InSb (indium antimonide) (space group P3m1, no. 156), Sc atom occupying an In lattice site, substituted fraction x = 1/18
functional: r²SCAN
unit-cell parameter a: 4.626 angstrom
c: 7.609 angstrom
avg. dopant–NN distance (4 neighbors): 2.842 angstrom
change in cell volume per atom: 0.159 %